{"formula": "a-InGaZnO4 cooled at a rate of 3 × 10¹² K/s", "case": "O atom (bonded to 2 In, 1 Ga and 1 Zn at 2.12 to 2.19 Å), non-defective cell, melt-quench realization 8", "xc": "LAK on r2SCAN geometries", "remark": "such values missed their lab check; a learned potential made the glass", "¹⁷O quadrupolar coupling constant C_Q [MHz]": -1.89}